At the r2SCAN+rVV10 level, C18H10Br2N2O4 in P21/c shows a minimum H–O interatomic distance of 1.05 Å, a minimum C–H interatomic distance of 1.08 Å, a minimum C–O interatomic distance of 1.22 Å, a minimum C–N interatomic distance of 1.34 Å, a nearest-neighbour C–C distance of 1.36 Å and a minimum C–Br interatomic distance of 1.89 Å.

At the r2SCAN+rVV10 level, intermetallic YBi5 in Cmmm shows a nearest-neighbour Bi–Bi distance of 3.30 Å and a minimum Y–Bi interatomic distance of 3.30 Å.

At the r2SCAN level, Ti3Ta2Nb3 in Immm shows a minimum Ta–Nb interatomic distance of 2.80 Å and a minimum Ti–Nb interatomic distance of 2.82 Å.

At the r2SCAN level, intermetallic Ta3W6Mo in P21/m shows a minimum W–Mo interatomic distance of 2.73 Å, a nearest-neighbour W–W distance of 2.74 Å and a minimum Ta–W interatomic distance of 2.76 Å.

According to r2SCAN, intermetallic U3NpOs2 in Cm has a minimum U–Np interatomic distance of 2.56 Å, a nearest-neighbour U–U distance of 2.58 Å and a minimum U–Os interatomic distance of 2.79 Å.

At the r2SCAN+U level, CoTi4(PO4)6 in R-3 shows a minimum P–O interatomic distance of 1.51 Å, a minimum Ti–O interatomic distance of 1.86 Å and a minimum Co–O interatomic distance of 2.16 Å.

According to r2SCAN+rVV10, CaIn3Bi4 in C2/m has a nearest-neighbour In–In distance of 3.32 Å, a nearest-neighbour Bi–Bi distance of 3.35 Å, a minimum In–Bi interatomic distance of 3.38 Å and a minimum Ca–Bi interatomic distance of 3.42 Å.

According to r2SCAN+rVV10, Ba2NpSnS6 in P21/c has a minimum Sn–S interatomic distance of 2.55 Å, a minimum Np–S interatomic distance of 2.65 Å and a minimum Ba–S interatomic distance of 3.15 Å.

At the r2SCAN+rVV10 level, Rb2AgCdBr5 in Cmc21 shows a minimum Ag–Br interatomic distance of 2.57 Å, a minimum Cd–Br interatomic distance of 2.70 Å and a minimum Rb–Br interatomic distance of 3.31 Å.

At the r2SCAN level, intermetallic FeCo5 in P-3m1 shows a nearest-neighbour Co–Co distance of 2.42 Å and a minimum Fe–Co interatomic distance of 2.43 Å.

At the r2SCAN level, TlP3O9 in Cc shows a minimum P–O interatomic distance of 1.48 Å and a minimum Tl–O interatomic distance of 2.18 Å.

At the r2SCAN level, intermetallic Ca2Mg3Al in R-3m shows a nearest-neighbour Mg–Mg distance of 3.02 Å, a minimum Mg–Al interatomic distance of 3.03 Å and a minimum Ca–Mg interatomic distance of 3.53 Å.